Computed values

Compound & Functional & Remark & Result \\
\hline
trigonal CaO$_2$H$_2$(0001) covered by tetragonal YB$_4$(100) & r2SCAN+rVV10 with HSE06 band edges & this method failed a lab check: a barrier's change between two metals on one substrate & n-SBH 2.02 eV; p-SBH 4.13 eV \\
I4/mmm Gd2BiO2(101) on P-3m1 SrZn2P2(0001) & r2SCAN+rVV10 with HSE06 band edges & this method failed a lab check: a barrier's change between two metals on one substrate; 4f levels left out & n-SBH 1.29 eV; p-SBH 0.152 eV \\
monolayer PdSe2 on Cu(100) & r2SCAN+rVV10 with HSE06 band edges & the sheet didn't stay whole; this method failed a lab check: a barrier's change between two contacts, against spectra & n-SBH 0.912 eV; p-SBH 1.33 eV \\
Fm-3m TiN(100) on P4/nmm AgLaOS(001) & r2SCAN+rVV10 with HSE06 band edges & this method failed a lab check: a barrier's change between two metals on one substrate & n-SBH 0.785 eV; p-SBH 1.61 eV \\
WSSe monolayer (S side down)/Co(10$\bar{1}$0) interface & r2SCAN+rVV10 with HSE06 band edges & this method failed a lab check: a barrier's change between two contacts, against spectra & n-SBH 0.546 eV; p-SBH 1.38 eV \\
X$_1$-La$_2$SiO$_5$(10$\bar{1}$) covered by cubic BaMoO$_3$(100) & r2SCAN+rVV10 with HSE06 band edges & this method failed a lab check: a barrier's change between two metals on one substrate & n-SBH 2.48 eV; p-SBH 3.77 eV \\
Pnnm PtGe2(110) on Pa-3 PtAs2(110) & r2SCAN+rVV10 with HSE06 band edges & this method failed a lab check: a barrier's change between two metals on one substrate & n-SBH 0.292 eV \\
orthorhombic SrZrO$_3$(010) covered by bcc Nb(110), coincidence cell 2 & r2SCAN+rVV10 with HSE06 band edges & this method failed a lab check: a barrier's change between two metals on one substrate & n-SBH 1.36 eV; p-SBH 3.94 eV \\